First-principles data

We ran DFT-LDA on CsKHCl (P4mm) (+2.4% uniaxial strain along [001]) (remark: doubtful) and found that its directionally averaged hole effective mass (harmonic mean) is 1.093 m_e.

When GeSiO₄ (Cmmm) (at a pressure of 3 GPa) is calculated with DFT (PBEsol), the directionally averaged hole effective mass (harmonic mean) is 1.253 m_e.

When PbHg₄S₅ (Imm2) ((100) biaxial strain, ε = -2%) is calculated with PBE+D3, the directionally averaged hole effective mass (harmonic mean) is 1.965 m_e.

When InGaSSe (P6̄m2) is calculated with PBE+D3(BJ) (remark: doubtful), the directionally averaged hole effective mass (harmonic mean) is 0.386 m_e.

We ran DFT (PBE) on CaTlAlN₂ (Cm) (remark: doubtful) and found that its directionally averaged hole effective mass (harmonic mean) is 1.460 m_e.

When GaAl7P8 (Pm) (-2% uniaxial strain along [010]) is calculated with DFT (PBEsol), the directionally averaged hole effective mass (harmonic mean) is 0.414 m_e, the total energy per atom referenced to zero strain is 3.288 meV/atom and the σ_uniaxial (tensile > 0) is -2.596 GPa.

We ran DFT (PBEsol) on spinel Y₂CdS₄ (Fd3̄m) (+3% equibiaxial strain in (001), other strain components zero) and found that its directionally averaged hole effective mass (harmonic mean) is 0.556 m_e, its total energy per atom referenced to zero strain is 19.27 meV/atom and its mean in-plane normal stress in the tension-positive convention is 3.932 GPa.

When Y3BiO4Se2 (Amm2) (+1% biaxial strain in the (010) plane, other dimensions held) is calculated with DFT (r2SCAN) (remark: doubtful: the k-points may have missed a band edge, or a crossing of bands), the directionally averaged hole effective mass (harmonic mean) is 0.732 m_e.

When HfSn₃O₈ (I4̄2m) (at a pressure of 2.5 GPa) is calculated with DFT (r2SCAN), the directionally averaged hole effective mass (harmonic mean) is 1.567 m_e.

We ran DFT (r2SCAN) on CsBaI3 (Pnma) (-2.25% uniaxial strain along [001], other dimensions held) and found that its directionally averaged hole effective mass (harmonic mean) is 1.112 m_e, its total energy per atom referenced to zero strain is 1.184 meV/atom and its σ_uniaxial (tensile > 0) is -0.294 GPa.

When BaCaZr₂O₆ (P4/mmm) (lattice parameters set to SrCaZr₂O₆ values) is calculated with SCAN (remark: doubtful), the directionally averaged hole effective mass (harmonic mean) is 1.281 m_e.

We ran PW91 on TiSiO₄ (F4̄3m) (remark: doubtful) and found that its directionally averaged hole effective mass (harmonic mean) is 1.667 m_e.

We ran PBE+D3 on CdSn₂ZnO₄ (I4mm) (lattice parameters set to MgSn₂ZnO₄ values) (remark: doubtful) and found that its directionally averaged hole effective mass (harmonic mean) is 1.140 m_e.

We ran DFT (PBEsol) on LaLuO₃ (P3m1) and found that its directionally averaged hole effective mass (harmonic mean) is 1.148 m_e, its isotropic shear modulus μ (Hill approximation) is 32.21 GPa, its E_Hill is 89.54 GPa, its elastic stiffness coefficient c11 is 224.8 GPa and its elastic stiffness coefficient c12 is 153.2 GPa.

When CdZrO₃ (R3c) ((101̄0) biaxial strain, ε = +1%) is calculated with DFT (PBEsol), the directionally averaged hole effective mass (harmonic mean) is 2.236 m_e, the total energy per atom referenced to zero strain is 1.826 meV/atom and the mean in-plane normal stress in the tension-positive convention is 2.401 GPa.

We ran DFT (PBE) on BaCaSn₂O₆ (P4/mmm) (lattice parameters set to SrCaSn₂O₆ values) (remark: doubtful) and found that its directionally averaged hole effective mass (harmonic mean) is 1.913 m_e.

When InPO₄ (P3₁21) (+1.5% shear deformation between [11̄00] and [112̄0]) is calculated with DFT (PBEsol) (remark: doubtful), the directionally averaged hole effective mass (harmonic mean) is 3.538 m_e.

When K₃NaCr₂O₈ (P3̄m1) (uniaxially strained by +1% along [0001]) is calculated with DFT (PBEsol) (remark: doubtful), the directionally averaged hole effective mass (harmonic mean) is 4.128 m_e.

When Ba₃HfTi₂O₉ (Amm2) (uniaxially strained by +2.4% along [001]) is calculated with DFT (PBEsol) (remark: doubtful), the directionally averaged hole effective mass (harmonic mean) is 1.285 m_e.

When Hf₃Se₂S₄ (P1̄) is calculated with PBE+D3(BJ), the directionally averaged hole effective mass (harmonic mean) is 0.533 m_e.

When MgCd₂Zn₃O₆ (R3) is calculated with DFT (PBE), the directionally averaged hole effective mass (harmonic mean) is 0.435 m_e.

When BeZnSTe (Cm) is calculated with DFT (PBEsol), the directionally averaged hole effective mass (harmonic mean) is 0.311 m_e.

We ran DFT (PBE) on Cu₂InGaO₄ (P3̄m1) (uniaxially strained by +2% along [0001]) (remark: doubtful: the gap is so narrow that the bands may be inverted) and found that its directionally averaged hole effective mass (harmonic mean) is 2.340 m_e.

When TaNbO₅ (P2/m) ((100) biaxial strain, ε = -1%) is calculated with DFT (PBEsol) (remark: doubtful), the directionally averaged hole effective mass (harmonic mean) is 4.787 m_e.